Simulation summary

r2SCAN predicts that rhombohedral MgCo$_{3}$Zn$_{2}$ (R3m, no. 160) has a magnetic moment per atom of 0.72 μB per atom. r²SCAN+rVV10 predicts that orthorhombic RhPtInSb (Pmma, no. 51) has a magnetic moment per atom of 0.00 μB per atom. r2SCAN predicts that a (10$\bar{1}$)-oriented surface of monoclinic Ta$_{4}$Ni$_{3}$PtB$_{4}$ (Pm, no. 6) (treated as non-magnetic) has a specific surface energy of 3.37 J/m². r2SCAN gives triclinic MnCr$_{2}$VTe$_{4}$ (P$\bar{1}$, no. 2) a K$_{0}$ of 54 GPa. r²SCAN+rVV10 gives monoclinic AuSbO (C2/c, no. 15) a calculated bandgap of 0.00 eV. r²SCAN+rVV10 gives triclinic CeScCdH$_{7}$ (P1, no. 1) a cell volume per atom of 9.9 Å^3/atom. r2SCAN gives Fe2TiSi (Fm-3m) (no spin) a cell volume per atom of 11.2 Å^3/atom. r2SCAN gives tetragonal barium dicarbide an electronic part of the relative permittivity at the r²SCAN level of 3.30. r2SCAN predicts that a (100)-oriented surface of tetragonal Sc$_{2}$Co$_{2}$In (P4/mbm, no. 127) has a specific surface energy of 1.51 J/m². r2SCAN predicts that tetragonal SrPrMn$_{2}$As$_{2}$N (I4mm, no. 107) has a cell volume per atom of 20.9 Å^3/atom. r2SCAN predicts that Sc3CrC4 (Immm) has a mass density of 4.22 g/cm^3, an E$_{hull}$ (compound itself excluded from the hull) of -32 meV per atom, a cohesion energy of 6.31 eV atom⁻¹ and a DOS at the Fermi level of 0.07 per eV per atom. r²SCAN+rVV10 gives Ag2Be2SnS5 (P1) a mass density of 4.39 g/cm^3, an E$_{hull}$ (compound itself excluded from the hull) of 53 meV per atom and a cohesion energy of 3.94 eV atom⁻¹.